DFT results

When CuB2GeO6 (R-3) (in the CdB2GeO6 lattice) is calculated with r2SCAN meta-GGA, the avg. NN distance rNN is 1.534 Å and the mean distance between the copper site and the 6 closest atoms is 2.250 Å.
When half-Heusler VCoSb (AFM ↑↑↓↓) is calculated with DFT (PBEsol), the avg. NN distance rNN is 2.488 Å.
We ran r2SCAN meta-GGA on Mg2Fe2Ge2N (C2/m) ((010) in-plane biaxial strain of +1.5%, no out-of-plane cell relaxation) and found that its avg. NN distance rNN is 2.090 Å, its distance from nitrogen to the closest atom in its first coordination shell is 1.725 Å and its longest N–neighbour distance in the first coordination sphere is 1.725 Å.
We ran r²SCAN+rVV10 on ZnP2 (zinc diphosphide) (R3m) (in the HgP2 lattice) and found that its avg. NN distance rNN is 2.588 Å and its mean distance between the zinc site and the 12 closest atoms is 3.444 Å.
We ran r2SCAN meta-GGA on Mg3Y4Ag (P4/mmm) (on the lattice of Mg3La4Ag) and found that its avg. NN distance rNN is 3.374 Å and its mean first-shell distance at the Y site is 3.537 Å.
When LaRu2FeO6 (R3) ((0001) in-plane biaxial strain of +2.4%, no out-of-plane cell relaxation) is calculated with r2SCAN meta-GGA, the avg. NN distance rNN is 2.090 Å, the distance from iron to the closest atom in its first coordination shell is 2.109 Å and the longest Fe–neighbour distance in the first coordination sphere is 2.150 Å.
When InSeCl (Pmmn) (on the lattice of ScSeCl) is calculated with HSE06+D3, the avg. NN distance rNN is 2.607 Å and the mean distance between the indium site and the 6 closest atoms is 2.653 Å.
We ran r2SCAN meta-GGA on YNi3Si2 (P6/mmm) (in the YRh3Si2 lattice) and found that its avg. NN distance rNN is 2.539 Å and its mean distance between the nickel site and the 4 closest atoms is 2.411 Å.
We ran r2SCAN meta-GGA on Cd2GeSiN4 (I-42m) ((001) in-plane biaxial strain of +3%, no out-of-plane cell relaxation) and found that its avg. NN distance rNN is 1.936 Å, its distance from nitrogen to the closest atom in its first coordination shell is 1.800 Å and its longest N–neighbour distance in the first coordination sphere is 1.933 Å.
We ran r2SCAN meta-GGA on Y6PdIn2 (P-62m) (+2.4% shear strain between [1-100] and [11-20]) and found that its avg. NN distance rNN is 3.108 Å, its distance from palladium to the closest atom in its first coordination shell is 2.879 Å and its longest Pd–neighbour distance in the first coordination sphere is 2.902 Å.
We ran DFT (PBEsol) on MnRuRhGe (F-43m) ((001) in-plane biaxial strain of -3%, no out-of-plane cell relaxation) and found that its avg. NN distance rNN is 2.530 Å, its distance from ruthenium to the closest atom in its first coordination shell is 2.530 Å and its longest Ru–neighbour distance in the first coordination sphere is 2.530 Å.
When Ba3Gd2Se6 (I4/mmm) (in the Ba3Lu2Se6 lattice) is calculated with DFT (PBEsol), the avg. NN distance rNN is 2.799 Å and the mean distance between the gadolinium site and the 5 closest atoms is 2.684 Å.
We ran r2SCAN meta-GGA on La2Cu2Au3 (C2/m) (in the La2Pd2Au3 lattice) and found that its avg. NN distance rNN is 2.832 Å and its mean distance between the copper site and the 10 closest atoms is 2.983 Å.
We ran r2SCAN meta-GGA on ordered Mg0.8Hg0.2Se (R-3m) (in the Mg4HgS5 lattice) and found that its avg. NN distance rNN is 2.622 Å and its mean distance between the selenium site and the 6 closest atoms is 2.637 Å.
When wurtzite zinc telluride (P63mc) ((11-20) in-plane biaxial strain of +3%, no out-of-plane cell relaxation) is calculated with HSE06 hybrid DFT, the avg. NN distance rNN is 2.700 Å, the distance from tellurium to the closest atom in its first coordination shell is 2.700 Å and the longest Te–neighbour distance in the first coordination sphere is 2.735 Å.
We ran r2SCAN meta-GGA on CdGa4P4Se (R3m) (in the CdIn4P4Se lattice) and found that its avg. NN distance rNN is 2.537 Å and its mean distance between the gallium site and the 4 closest atoms is 2.542 Å.